DFT results

When isopropanol adsorbed on clean Mo(110) surface (in-plane cell area 1.12 nm²) is calculated with r2SCAN+rVV10, the shortest distance from the molecule's O to the surface's Mo is 2.34 Å, the maximum adsorption-induced C–O bond stretching in the molecule is 4 % and the Bader net charge of the adsorbate is -0.04 e.
When acetylacetone (enol) adsorbed on amorphous MoO3 with 4.1 OH/nm² (model of the native oxide on Mo) (in-plane cell area 1.46 nm²) is calculated with r2SCAN+rVV10 (remark: a structure isn't fully relaxed; one patch of a glass that a learned potential made), the shortest distance from the molecule's O to the surface's Mo is 2.24 Å, the shortest distance from the molecule's H to the surface's O is 2.02 Å, the maximum adsorption-induced C–O bond stretching in the molecule is 4 % and the Bader net charge of the adsorbate is 0.17 e.